Calculated properties

| Formula | Space group | Case | Method | Work function [eV] |
|---|---|---|---|---|
| Sn4CuAu2Co | P3m1 | (11-20) facet, d_slab = 6.2 Å | DFT (r2SCAN) | 4.42 |